Calculated properties

* D022 TiAl<sub>3</sub>, Hg on the Al site (site 1 of 2), 1 of 27 replaced: r2SCAN+rVV10 density of states N(E) averaged over approximately E<sub>F</sub> ± 0.4 eV 0.453 states/eV per atom
* (010)-oriented La<sub>5</sub>CoAu<sub>2</sub> surface [Pbam, No. 55], 6.2 Å thick layer: hybrid DFT (HSE06) (remark: doubtful: it includes the strain energy of another functional's geometry) surface energy γ 0.86 J/m2
* ZrBr<sub>2</sub>I<sub>2</sub> [C2/c, No. 15], neutral interstitial Br, cell size N<sub>atoms</sub> = 30: rVV10 largest atomic shift in the host crystal 0.846 Å
* SnPtO4 [C2/m], sheet, 3 layers: HSE06+D3 electron effective mass m* 0.63 m_e
* (100)-oriented Zn<sub>3</sub>Se<sub>2</sub>Te surface [I-4m2, No. 119], 6.1 Å thick layer: r2SCAN+SOC (remark: doubtful: it includes the strain energy of another functional's geometry) surface energy γ 0.39 J/m2
* Rb3Li2I5 [Immm], (010) surface, 9.1 Å film: hybrid DFT (HSE06) calculated smallest valence-to-conduction band gap at the same k-point 4.115 eV
* Mg<sub>2</sub>SeTe [R-3m, No. 166]: hybrid DFT (HSE06) cell parameter a 4.031 Å, unit cell dimension c 19.77 Å, density 4.568 g/cm³, ⟨d<sub>NN</sub>⟩ 2.822 Å, minimum atomic pair distance r<sub>min</sub> 2.790 Å
* (001)-oriented Ta<sub>2</sub>Mn surface [I4/mmm, No. 139], 19.3 Å thick layer: HSE03 workfunction 4.37 eV
* In<sub>2</sub>TeSe [P-3m1, No. 164], two-dimensional crystal, 2L: rMS-RPBEl ionization potential (IP) 5.44 eV
* Y2PtIn [P4/mmm], (110) surface, 5.0 Å film: rMS-RPBEl (remark: doubtful: it includes the strain energy of another functional's geometry) surface energy γ 0.90 J/m2
* CaGeO<sub>3</sub> perovskite [Pnma, No. 62], Pb on the Ge site, 1 of 8 replaced: r2SCAN-L (remark: doubtful: it includes the strain energy of another functional's geometry) substitutional energy 3.17 eV
* Pd<sub>3</sub>AsSe [C2/m, No. 12]: DFT (r2SCAN) volume 17.9 Å^3/atom
* HfTiPdCu [P4mm], (110) surface, 6.8 Å film: MGGAC workfunction 4.42 eV
* (10-11)-oriented Li<sub>2</sub>SrAg<sub>2</sub>P<sub>2</sub> surface [R-3m, No. 166], 3.7 Å thick layer: hybrid DFT (HSE06) (remark: doubtful: it includes the strain energy of another functional's geometry) surface energy γ 0.92 J/m2
* tetragonal SrCuO<sub>2</sub>, Sn on the Cu site, 1 of 8 replaced: hybrid DFT (HSE06) density of states N(E) averaged over approximately E<sub>F</sub> ± 0.4 eV 0.068 states/eV per atom
* Mn<sub>2</sub>Ag<sub>2</sub>AlS<sub>6</sub>, (010) slab, thickness: approx. 10 Å, indexing: ordered cell, substitution: Se for outermost S: DFT (r2SCAN) maximum local spin moment 3.285 μB